lutetium nickelate perovskite [#14] by Boltzmann equation in r²SCAN+U → share of the lattice thermal conductivity that is tunnelling between modes at 300 K by the Boltzmann equation in r2SCAN+U 7.00 %, mean width of the phonons, as a share of their frequency, at 300 K by the Boltzmann equation in r2SCAN+U 1.80 %
Pt2Pd2Ni4Zn3CdO16 [#5] by Boltzmann equation in r²SCAN+U → share of the lattice thermal conductivity that is tunnelling between modes at 300 K by the Boltzmann equation in r2SCAN+U 1.69 %, mean width of the phonons, as a share of their frequency, at 300 K by the Boltzmann equation in r2SCAN+U 0.88 %
Na4NiO3 (sodium nickel oxide) [#12] by Boltzmann equation in r²SCAN+U → share of the lattice thermal conductivity that is tunnelling between modes at 300 K by the Boltzmann equation in r2SCAN+U 35.00 %, ratio of the best direction's lattice thermal conductivity to the worst's at 300 K by the Boltzmann equation in r2SCAN+U 1.59, lattice thermal conductivity in its worst direction at 300 K by the Boltzmann equation in r2SCAN+U 1.40 W/(m K), mean width of the phonons, as a share of their frequency, at 300 K by the Boltzmann equation in r2SCAN+U 7.40 %, mean lattice thermal conductivity in r2SCAN+U at 300 K 1.76 W/(m K)
Pt2TiO6 (platinum titanium oxide) [#58] by Boltzmann equation in r²SCAN+U → share of the lattice thermal conductivity that is tunnelling between modes at 300 K by the Boltzmann equation in r2SCAN+U 2.21 %, ratio of the best direction's lattice thermal conductivity to the worst's at 300 K by the Boltzmann equation in r2SCAN+U 2.99, lattice thermal conductivity in its worst direction at 300 K by the Boltzmann equation in r2SCAN+U 13.78 W/(m K), mean width of the phonons, as a share of their frequency, at 300 K by the Boltzmann equation in r2SCAN+U 1.70 %, mean lattice thermal conductivity in r2SCAN+U at 300 K 24.0 W/(m K)
Mg2CrTa2O8 [P-1] by Boltzmann equation in r²SCAN+U → share of the lattice thermal conductivity that is tunnelling between modes at 300 K by the Boltzmann equation in r2SCAN+U 11.50 %, mean width of the phonons, as a share of their frequency, at 300 K by the Boltzmann equation in r2SCAN+U 1.72 %
YMnFeO5 (yttrium manganese iron oxide) [#55] by Boltzmann equation in r²SCAN+U → share of the lattice thermal conductivity that is tunnelling between modes at 300 K by the Boltzmann equation in r2SCAN+U 5.43 %, mean width of the phonons, as a share of their frequency, in r2SCAN+U at 300 K 1.4 %
MgNiTiO9P2 [#62] by Boltzmann equation in r²SCAN+U → share of the lattice thermal conductivity that is tunnelling between modes at 300 K by the Boltzmann equation in r2SCAN+U 36.66 %, mean width of the phonons, as a share of their frequency, at 300 K by the Boltzmann equation in r2SCAN+U 4.14 %
CuNbO3F [P-1] by Boltzmann equation in r²SCAN+U → share of the lattice thermal conductivity that is tunnelling between modes at 300 K by the Boltzmann equation in r2SCAN+U 6.48 %, mean width of the phonons, as a share of their frequency, at 300 K by the Boltzmann equation in r2SCAN+U 2.16 %
W2V2BiTbO12 [#7] by Boltzmann equation in r²SCAN+U → share of the lattice thermal conductivity that is tunnelling between modes at 300 K by the Boltzmann equation in r2SCAN+U 15.28 %, mean width of the phonons, as a share of their frequency, in r2SCAN+U at 300 K 2.0 %
MnFe3(PO4)4 [Pc] by Boltzmann equation in r²SCAN+U → share of the lattice thermal conductivity that is tunnelling between modes at 300 K by the Boltzmann equation in r2SCAN+U 10.00 %, mean width of the phonons, as a share of their frequency, in r2SCAN+U at 300 K 1.8 %
perovskite TiYO3 [#62] by Boltzmann equation in r²SCAN+U → share of the lattice thermal conductivity that is tunnelling between modes at 300 K by the Boltzmann equation in r2SCAN+U 8.68 %, mean width of the phonons, as a share of their frequency, at 300 K by the Boltzmann equation in r2SCAN+U 1.95 %
V2SiO4 [#227] by Boltzmann equation in r²SCAN+U → share of the lattice thermal conductivity that is tunnelling between modes at 300 K by the Boltzmann equation in r2SCAN+U 1.46 %, mean width of the phonons, as a share of their frequency, at 300 K by the Boltzmann equation in r2SCAN+U 0.64 %